Within PBEsol+SOC, Hf2CoCu [Fm-3m] is found to have a near-Fermi-level density of states (DOS, window half-width ≈ 0.2 eV) of 0.834 states/eV per atom.
Within GGA-PBEsol, PtTiCuAl [P4₂/mmc, no. 131] is found to have a near-Fermi-level density of states (DOS, window half-width ≈ 0.2 eV) of 0.583 states/eV per atom, a spin polarization around the Fermi energy of 46.21 %, a Voigt–Reuss–Hill shear modulus of 52.39 GPa, a VRH Young's modulus of 142.8 GPa, a C11 of 295.0 GPa and a C12 of 79.87 GPa.
BaIrF₆ (barium hexafluoroiridate(IV)) [R3̄m, no. 166] was studied in LDA, where its near-Fermi-level density of states (DOS, window half-width ≈ 0.2 eV) equals 0.940 states/eV per atom, its spin polarization around the Fermi energy equals -94.08 %, its maximum spin magnetic moment on a single atom equals 0.676 Bohr magnetons, its Voigt–Reuss–Hill shear modulus equals 29.84 GPa, its VRH Young's modulus equals 81.08 GPa and its C11 equals 150.9 GPa.
Within rVV10, Zr₃S₂Se₂Te₂ [P3m1, no. 156] is found to have a near-Fermi-level density of states (DOS, window half-width ≈ 0.2 eV) of 0.251 states/eV per atom, a Voigt–Reuss–Hill shear modulus of 19.59 GPa, a VRH Young's modulus of 49.09 GPa, a C11 of 91.53 GPa, a C12 of 21.50 GPa and a C13 of 13.13 GPa.
CaSc₂Au₃ [P4/mmm, no. 123] (cell parameters taken from CaY₂Au₃) was studied in HSE06, where its near-Fermi-level density of states (DOS, window half-width ≈ 0.2 eV) equals 0.604 states/eV per atom.
RuB (ruthenium monoboride) [I4₁md, no. 109] was studied in LDA, where its near-Fermi-level density of states (DOS, window half-width ≈ 0.2 eV) equals 0.628 states/eV per atom, its avg. Fermi velocity vF equals 3.204 10⁵ m/s, its free-carrier plasma energy averaged over all directions equals 4.752 eV, its bare in-plane plasma frequency ωp,ab equals 5.148 eV, its intraband plasma frequency ωp (E ∥ c) equals 3.840 eV and its mean ρ0 × λ over crystal directions equals 9.419 10⁻¹⁶ Ω m².
Within GGA-PBEsol, β1-Cu₃Al (-1% axial strain in the [001] direction) is found to have a near-Fermi-level density of states (DOS, window half-width ≈ 0.2 eV) of 0.266 states/eV per atom and an avg. Fermi velocity vF of 11.76 10⁵ m/s.
CsCl-type RhZn (cell parameters taken from RhAl) was studied in r²SCAN, where its near-Fermi-level density of states (DOS, window half-width ≈ 0.2 eV) equals 0.573 states/eV per atom, its avg. Fermi velocity vF equals 6.121 10⁵ m/s, its free-carrier plasma energy averaged over all directions equals 7.335 eV and its mean ρ0 × λ over crystal directions equals 7.311 10⁻¹⁶ Ω m².
Ti₃Zn₂Ga [P4/mmm, no. 123] (under biaxial strain of +1.5% in the (001) plane, other dimensions fixed) was studied in HSE06, where its near-Fermi-level density of states (DOS, window half-width ≈ 0.2 eV) equals 0.701 states/eV per atom, its strain energy Es equals 5.573 meV/atom and its average in-plane stress (tensile positive) equals 3.604 GPa.
WC-type molybdenum mononitride [P6̄m2, no. 187] was studied in OFR2, where its near-Fermi-level density of states (DOS, window half-width ≈ 0.2 eV) equals 0.549 states/eV per atom and its avg. Fermi velocity vF equals 6.252 10⁵ m/s.
Within AM05, TiMo2 [Cmmm] is found to have a near-Fermi-level density of states (DOS, window half-width ≈ 0.2 eV) of 1.103 states/eV per atom.
Within SG4, IrPdIn [C2/m, no. 12] is found to have a near-Fermi-level density of states (DOS, window half-width ≈ 0.2 eV) of 0.773 states/eV per atom.
In₄NPAs₂ [P4̄2m, no. 111] was studied in GGA-PBEsol, where its near-Fermi-level density of states (DOS, window half-width ≈ 0.2 eV) equals 0.106 states/eV per atom, its Voigt–Reuss–Hill shear modulus equals 27.55 GPa, its VRH Young's modulus equals 73.16 GPa, its C11 equals 96.86 GPa, its C12 equals 57.89 GPa and its C13 equals 57.51 GPa.
ZrNbN₂ [P4/mmm, no. 123] (under +3.38% shear between [110] and [001]) was studied in revTPSS, where its near-Fermi-level density of states (DOS, window half-width ≈ 0.2 eV) equals 0.448 states/eV per atom, its avg. Fermi velocity vF equals 8.257 10⁵ m/s, its strain energy Es equals 4.006 meV/atom and its shear stress equals 3.474 GPa.
YVOSe₂ [C2/m, no. 12] (under an applied pressure of 5 GPa) was studied in r2SCAN+D3(BJ), where its near-Fermi-level density of states (DOS, window half-width ≈ 0.2 eV) equals 0.106 states/eV per atom, its spin polarization around the Fermi energy equals 82.39 % and its maximum spin magnetic moment on a single atom equals 1.889 Bohr magnetons.
VMnIn [I4mm, no. 107] was studied in HSE06, where its near-Fermi-level density of states (DOS, window half-width ≈ 0.2 eV) equals 0.574 states/eV per atom, its avg. Fermi velocity vF equals 4.187 10⁵ m/s, its Voigt–Reuss–Hill shear modulus equals 101.8 GPa, its VRH Young's modulus equals 254.4 GPa, its C11 equals 311.2 GPa and its C12 equals 115.8 GPa.
NbMn₄Pb [F4̄3m, no. 216] was studied in WC, where its near-Fermi-level density of states (DOS, window half-width ≈ 0.2 eV) equals 1.423 states/eV per atom, its spin polarization around the Fermi energy equals -11.25 % and its maximum spin magnetic moment on a single atom equals 2.495 Bohr magnetons.
Within LDA, AuZnGa [P6̄2m, no. 189] is found to have a near-Fermi-level density of states (DOS, window half-width ≈ 0.2 eV) of 0.297 states/eV per atom.
SrCaAu₂Zn [Imm2, no. 44] was studied in r²SCAN, where its near-Fermi-level density of states (DOS, window half-width ≈ 0.2 eV) equals 0.423 states/eV per atom.
Within GGA-PBEsol, PdMnO₂ [R3̄m, no. 166] (cell parameters taken from PdCoO₂) is found to have a near-Fermi-level density of states (DOS, window half-width ≈ 0.2 eV) of 0.444 states/eV per atom, an avg. Fermi velocity vF of 2.925 10⁵ m/s, a spin polarization around the Fermi energy of -60.93 % and a maximum spin magnetic moment on a single atom of 1.940 Bohr magnetons.
Within optB88-vdW, CoCu5 [P4/mmm] is found to have a near-Fermi-level density of states (DOS, window half-width ≈ 0.2 eV) of 0.575 states/eV per atom, a spin polarization around the Fermi energy of -47.74 % and a maximum spin magnetic moment on a single atom of 1.570 Bohr magnetons.
MoAl [Pm3̄m, no. 221] was studied in TM, where its near-Fermi-level density of states (DOS, window half-width ≈ 0.2 eV) equals 1.381 states/eV per atom and its avg. Fermi velocity vF equals 4.344 10⁵ m/s.
Within MVS, Zr₃S₄Te₂ [P3m1, no. 156] (-1% (0001) biaxial strain) is found to have a near-Fermi-level density of states (DOS, window half-width ≈ 0.2 eV) of 0.182 states/eV per atom.
Within r2SCAN+SOC, Nb₂WTiC₄ [P3m1, no. 156] is found to have a near-Fermi-level density of states (DOS, window half-width ≈ 0.2 eV) of 0.512 states/eV per atom.
InGa₃P₂Sb₂ [Pm, no. 6] was studied in PBEsol+D3(BJ), where its near-Fermi-level density of states (DOS, window half-width ≈ 0.2 eV) equals 0.042 states/eV per atom.
Within N12-SX, Sr3Zn [P4/mmm] is found to have a near-Fermi-level density of states (DOS, window half-width ≈ 0.2 eV) of 0.644 states/eV per atom and an avg. Fermi velocity vF of 5.307 10⁵ m/s.
Within r²SCAN, Ca₂ZnGa [Fm3̄m, no. 225] is found to have a near-Fermi-level density of states (DOS, window half-width ≈ 0.2 eV) of 0.510 states/eV per atom, an avg. Fermi velocity vF of 7.280 10⁵ m/s, a free-carrier plasma energy averaged over all directions of 5.448 eV and a mean ρ0 × λ over crystal directions of 13.80 10⁻¹⁶ Ω m².
SrAgCuGe₂ [I4̄m2, no. 119] was studied in HSE06, where its near-Fermi-level density of states (DOS, window half-width ≈ 0.2 eV) equals 0.283 states/eV per atom, its Voigt–Reuss–Hill shear modulus equals 39.47 GPa, its VRH Young's modulus equals 99.52 GPa, its C11 equals 125.6 GPa, its C12 equals 24.07 GPa and its C13 equals 51.64 GPa.
ZnAu₃ [Pm3̄m, no. 221] was studied in GGA-PBEsol, where its near-Fermi-level density of states (DOS, window half-width ≈ 0.2 eV) equals 0.325 states/eV per atom, its avg. Fermi velocity vF equals 10.20 10⁵ m/s, its Voigt–Reuss–Hill shear modulus equals 21.74 GPa, its VRH Young's modulus equals 62.38 GPa, its C11 equals 176.4 GPa and its C12 equals 150.7 GPa.
Within r²SCAN, Mo₂GaC [C2/m, no. 12] is found to have a near-Fermi-level density of states (DOS, window half-width ≈ 0.2 eV) of 0.872 states/eV per atom and an avg. Fermi velocity vF of 3.562 10⁵ m/s.
NbCo2Cu [Fm-3m] (+1.5% biaxial strain in the (001) plane, other dimensions held) was studied in GGA-PBEsol, where its near-Fermi-level density of states (DOS, window half-width ≈ 0.2 eV) equals 0.396 states/eV per atom, its avg. Fermi velocity vF equals 3.378 10⁵ m/s, its strain energy Es equals 7.715 meV/atom and its average in-plane stress (tensile positive) equals 6.616 GPa.
NbMo [Cmmm, no. 65] was studied in r2SCAN+D3(BJ), where its near-Fermi-level density of states (DOS, window half-width ≈ 0.2 eV) equals 0.590 states/eV per atom, its avg. Fermi velocity vF equals 7.918 10⁵ m/s, its free-carrier plasma energy averaged over all directions equals 8.322 eV and its mean ρ0 × λ over crystal directions equals 6.431 10⁻¹⁶ Ω m².